Calculated properties

1. w-aluminium nitride, vanadium dopant on an Al site, charge +1, spin 1/2, about Cs symmetry, nucleus: V with 4 N at 1.87 to 1.91 Å, part of the defect and with the most spin: r2SCAN on HSE06 geometries (remark: sensitive to the k-mesh) spin density integrated over the atom's Voronoi cell 0.954 electrons
2. cubic gallium monophosphide, Tc dopant on a Ga site, charge -1, spin 1/2, about C3v symmetry, nucleus: P with 4 Ga at 2.35 to 2.36 Å, 5.88 Å from the atom with the most spin, mean of 3 alike: r2SCAN on HSE06 geometries spin density integrated over the atom's Voronoi cell 0.009 electrons
3. A-type lanthanum sesquioxide, Ti dopant on a La site, charge 0, spin 1/2, about Cs symmetry, nucleus: La with 7 O at 2.34 to 2.77 Å, 3.44 Å from the atom with the most spin: DD-PBE0 on HSE06 geometries spin density integrated over the atom's Voronoi cell 0.005 electrons
4. ZB gallium monoarsenide, antisite Ga on the As sublattice neighboring a N dopant on an As site, charge 0, spin 1, about Cs symmetry, nucleus: Ga with 4 Ga at 2.44 to 2.59 Å, part of the defect and with the most spin: HSE06 hybrid DFT (remark: the ground state is unsure) spin density integrated over the atom's Voronoi cell 0.520 electrons, spin-up minus spin-down s occupation in the atom's PAW sphere -0.002 electrons, p-projected spin magnetization within the atom's PAW sphere 0.421 electrons, d-orbital spin population in the atom's PAW sphere 0.024 electrons
5. o-hafnium(IV) oxide [Pca21], C dopant on an O site neighboring a Mg dopant on a Hf site, charge +1, spin 1/2, on the O site with 3 Hf at a mean 2.10 Å, about C1 symmetry, nucleus: Mg with 6 O at 1.96 to 2.34 Å and 1 C at 2.22 Å, part of the defect, 2.22 Å from the atom with the most spin: r2SCAN on HSE06 geometries (remark: the electron may be partly the host's own) spin density integrated over the atom's Voronoi cell 0.021 electrons
6. beta-Si3N4 [P63/m], Pd on Si's site, charge 0, spin 1, about C1 symmetry, nucleus: Si with 4 N at 1.69 to 1.74 Å, 3.1 Å from the atom with the most spin: PBEsol on HSE06 geometries (remark: the ground state is unsure) spin density integrated over the atom's Voronoi cell 0.009 electrons
7. germanium-I, Mn at an interstitial site, at the measured lattice, charge +2, spin 5/2, about Td symmetry, nucleus: Mn with 10 Ge at 2.57 to 2.88 Å, part of the defect and with the most spin: DD-PBE0 on HSE06 geometries spin density integrated over the atom's Voronoi cell 4.051 electrons
8. wurtzite gallium mononitride [P63mc], Ca dopant on a Ga site neighboring a Cd dopant on a Ga site, charge -1, spin 1/2, about Cs symmetry, nucleus: Cd with 4 N at 2.15 to 2.18 Å, part of the defect, 2.18 Å from the atom with the most spin: PBEsol on HSE06 geometries spin density integrated over the atom's Voronoi cell 0.029 electrons
9. α-aluminum(III) oxide, Hf dopant on an Al site neighboring a Zr dopant on an Al site, charge +1, spin 1/2, about C3 symmetry, nucleus: Zr with 6 O at 2.02 to 2.18 Å, part of the defect and with the most spin: r2SCAN on HSE06 geometries spin density integrated over the atom's Voronoi cell 0.425 electrons
10. monoclinic zirconium(IV) oxide [P21/c], Hf dopant on a Zr site neighboring a Mg dopant on a Zr site, charge -1, spin 1/2, about C1 symmetry, nucleus: Hf with 7 O at 2.05 to 2.23 Å, part of the defect, 2.23 Å from the atom with the most spin: r2SCAN on HSE06 geometries (remark: this charge is never the stable one) spin density integrated over the atom's Voronoi cell -0.013 electrons
11. wurtzite zinc monoxide, S dopant on an O site, charge +1, spin 1/2, about C1 symmetry, nucleus: O with 4 Zn at 1.94 to 1.99 Å, 3.28 Å from the atom with the most spin: r2SCAN on HSE06 geometries (remark: this charge is never the stable one; not fully relaxed; probably depends on the cell's size; sensitive to the k-mesh) spin density integrated over the atom's Voronoi cell 0.020 electrons
12. 4H-carborundum, Be dopant on a Si site neighboring a P dopant on a Si site, 4H polytype, charge 0, spin 1/2, on the hexagonal site of Si and the quasi-cubic site of Si, about C1 symmetry, nucleus: Si with 4 C at 1.86 to 1.90 Å, 1.86 Å from the atom with the most spin, the highest in isotropic coupling's size of 3 such: r2SCAN on HSE06 geometries spin density integrated over the atom's Voronoi cell 0.004 electrons
13. HfZrO4 [Pc], W on Hf's site next to a vacancy of O, polar orthorhombic phase, Hf and Zr in alternate (001) planes, charge -1, spin 1/2, on the O site with 1 Hf and 2 Zr at a mean 2.11 Å, about C1 symmetry, nucleus: W with 5 O at 2.02 to 2.28 Å and 1 Zr at 2.81 Å, part of the defect and with the most spin: PBEsol on HSE06 geometries (remark: this charge is never the stable one; the ground state is unsure) spin density integrated over the atom's Voronoi cell 0.692 electrons
14. diamond cubic elemental silicon, substitutional Te dopant neighboring a substitutional Te dopant, charge +1, spin 1/2, about C3v symmetry, nucleus: Si with 4 Si at 2.36 Å, 4.48 Å from the atom with the most spin, mean of 3 alike: r2SCAN on HSE06 geometries (remark: probably depends on the cell's size) spin density integrated over the atom's Voronoi cell 0.002 electrons
15. monoclinic gallium sesquioxide, Hf dopant on a Ga site neighboring a Zn dopant on a Ga site, charge +1, spin 1/2, on the Ga site with 4 O at a mean 1.84 Å and the Ga site with 6 O at a mean 2.00 Å, about C1 symmetry, nucleus: Ga with 6 O at 1.92 to 2.06 Å, 2.02 Å from the atom with the most spin: HSE06 hybrid DFT spin density integrated over the atom's Voronoi cell -0.005 electrons, spin-up minus spin-down s occupation in the atom's PAW sphere -0.003 electrons, p-projected spin magnetization within the atom's PAW sphere -0.005 electrons
16. carbon [Fd-3m], substitutional Be dopant neighboring a substitutional N dopant, charge +1, spin 1, about C3v symmetry, nucleus: C with 4 C at 1.51 to 1.55 Å, 1.51 Å from the atom with the most spin, mean of 6 alike: r2SCAN on HSE06 geometries spin density integrated over the atom's Voronoi cell 0.024 electrons
17. cassiterite (tin(IV) oxide), Sc dopant on a Sn site, charge 0, spin 1/2, about Cs symmetry, nucleus: Sn with 6 O at 2.04 to 2.07 Å, 4.71 Å from the atom with the most spin: r2SCAN on HSE06 geometries spin density integrated over the atom's Voronoi cell -0.001 electrons